Calculated properties

ωB97M-V/SMD//B3LYP-D4 run on Si–N bond cleavage by aqueous NH2O⁻ in the silicon nitride cluster model SiF3-N(SiH3)2, 1 M etchant, 3 more waters treated explicitly, associative channel (remark: this method missed its lab check; no saddle was found, so a constrained structure stands in for it; in ωB97M-V/SMD it lies below a neighboring minimum, so is no barrier from that side) finished: ΔG of TS1 for Si-N bond formation at 25 °C with respect to the separate reactants = 31.0 kJ mol⁻¹